{"formula": "Li2Bi2SeS", "sg": "Pm", "xc": "BLYP", "remark": "doubtful: it includes the strain energy of another functional's geometry", "enthalpy of mixing ΔH_mix from the P21/m end members LiBiS and LiBiSe [meV/atom]": 2.764}